Simulation summary

- MgSnZn2O4 (#12): r²SCAN minimum first-shell coordination distance d_min of Mg 2.112 angstrom, longest Mg bond length in the first coordination shell 2.150 angstrom
- ordered Mg0.6Zn0.4O (#12): PBE minimum first-shell coordination distance d_min of Mg 2.115 angstrom, longest Mg bond length in the first coordination shell 2.141 angstrom
- MgHg3Ge2Se8 (#5): PBE minimum first-shell coordination distance d_min of Mg 2.621 angstrom, longest Mg bond length in the first coordination shell 2.622 angstrom
- ordered Mg0.75Zn0.25O (#12): PBE minimum first-shell coordination distance d_min of Mg 2.117 angstrom, longest Mg bond length in the first coordination shell 2.134 angstrom
- Mg4SnSiO8 (P2/m): PBE minimum first-shell coordination distance d_min of Mg 1.983 angstrom, longest Mg bond length in the first coordination shell 2.190 angstrom
- Mg4Zn3O7 (#8): PBEsol minimum first-shell coordination distance d_min of Mg 2.093 angstrom, longest Mg bond length in the first coordination shell 2.119 angstrom
- NaMgBO3 (#15): PBE minimum first-shell coordination distance d_min of Mg 2.093 angstrom, longest Mg bond length in the first coordination shell 2.137 angstrom
- MgSnGe2Sb4 (Cm): r²SCAN minimum first-shell coordination distance d_min of Mg 2.927 angstrom, longest Mg bond length in the first coordination shell 3.463 angstrom